- clean NiSi(010) (Pnma setting, b the shortest axis), surface Ni atom (bonded to 4 Si, and to Cl of the adsorbate; 0.1 Å above the adsorbate-free surface's top heavy atom; one of 2 alike) beside intact adsorbed PCl3, surface concentration Γ = 0.89 nm⁻²: r²SCAN ΔSCF on r²SCAN+rVV10 geometries (remark: its lab check passed, but had no case like this; the thin slab distorts; the surface is metastable, as it has a lower form; at best metastable, as a reacted form is lower) core-level Ni 2p3/2 binding-energy shift (relative to the substrate's own line) -0.79 eV, initial-state part of the Ni 2p3/2 shift (relative to the substrate's own line) -0.75 eV, final-state (screening) part of the Ni 2p3/2 shift (relative to the substrate's own line) -0.04 eV